- tantalum carbide (110) surface [Fm-3m, #225], bulk cleaved between layers separated by 1.58 Å, 15.8 Å slab with Ta and C in each terminating layer, 1×1 in-plane cell, outermost C after relaxation: r²SCAN (remark: may depend on the slab's thickness; r2SCAN probably overstates the clean faces' magnetism) out-of-plane displacement Δz from the bulk site (positive outward) 0.01 Å, lateral displacement relative to the bulk-terminated position 0.00 Å, net Bader charge -1.66 e, minimum C-Ta distance 2.158 Å
- Ru [P63/mmc], step along [0001] on the (10-10) surface, unreconstructed, terrace ending in a close pair of planes, one layer high, from the vicinal (3-1-20) surface with terraces 6.7 Å wide, lowest-energy edge termination in PBEsol, whose least coordinated atom is Ru with 7 neighbours, for the Ru atom with 10 neighbours within 3.15 Å: PBEsol outward relaxation perpendicular to the vicinal surface relative to the bulk-terminated position -0.03 Å, mean signed deviation of bond lengths from their bulk values -1.1 %, centroid of the occupied d-projected DOS with respect to EF -3.14 eV
- Mo [Im-3m], step along [010] on the (100) surface, unreconstructed, one layer high, from the vicinal (301) surface with terraces 4.7 Å wide, for the Mo atom with 11 neighbours within 3.25 Å: PBEsol outward relaxation perpendicular to the vicinal surface relative to the bulk-terminated position 0.00 Å, mean signed deviation of bond lengths from their bulk values -1.0 %, centroid of the occupied d-projected DOS with respect to EF -2.50 eV
- lithium tantalate (11-20) surface [R3c, #161], LiNbO3-type structure, 15.4 Å slab, relaxed in the 1×1 cell, a cut that shares one atomic plane's atoms between the two sides, with Li and Ta outermost on both sides, for the O atom 2.22 Å below the outermost atom: r²SCAN (remark: may depend on the slab's thickness; the slab may have begun to change phase, so it may depend on the thickness) out-of-plane displacement Δz from the bulk site (positive outward) -0.25 Å, lateral displacement relative to the bulk-terminated position 0.51 Å, net Bader charge -1.33 e, minimum O-Ta distance 2.019 Å
- nickel monoaluminide (310) surface [Pm-3m, #221], 15.4 Å thick slab, relaxed (1×1) surface cell, cleaved between planes 0.90 Å apart, both surfaces terminated by Ni and Al, Ni atom 0.09 Å below the topmost atom: r²SCAN (remark: r2SCAN probably overstates the clean faces' magnetism) out-of-plane displacement Δz from the bulk site (positive outward) -0.16 Å, lateral displacement relative to the bulk-terminated position 0.12 Å, net Bader charge -1.30 e, minimum Ni-Al distance 2.354 Å
- IrAl [Pm-3m], (100) surface, 17.9 Å slab, relaxed in the 1×1 cell, cut between atomic planes 1.50 Å apart, with Al outermost on one side and Ir on the other, on the side cut with Al outermost, for the Ir atom 1.50 Å below the outermost atom: r²SCAN out-of-plane displacement Δz from the bulk site (positive outward) 0.10 Å, lateral displacement relative to the bulk-terminated position 0.00 Å, net Bader charge -2.56 e, minimum Ir-Al distance 2.593 Å
- cobalt disilicide, A step (close-packed, with a square microfacet) on the (111) surface, fluorite structure, unreconstructed, terrace ending in a whole Si-Co-Si layer, one layer high, from the vicinal (335) surface with terraces 11.9 Å wide, second lowest-energy edge termination in PBEsol at midway chemical potentials, whose least coordinated atom is Si with 5 neighbours, stoichiometric, mean over the Si atoms with 6 neighbours within 2.76 Å: PBEsol outward relaxation perpendicular to the vicinal surface relative to the bulk-terminated position -0.16 Å, mean signed deviation of bond lengths from their bulk values -2.3 %
- tantalum trialuminide (001) surface [I4/mmm, #139], D022 structure, 17.0 Å slab, relaxed in the 1×1 cell, cut between atomic planes 2.12 Å apart, with Al outermost on one side and Ta and Al on the other, on the side cut with Al outermost, for the Ta atom 2.07 Å below the outermost atom: r²SCAN out-of-plane displacement Δz from the bulk site (positive outward) 0.03 Å, lateral displacement relative to the bulk-terminated position 0.00 Å, net Bader charge -1.38 e, minimum Ta-Al distance 2.711 Å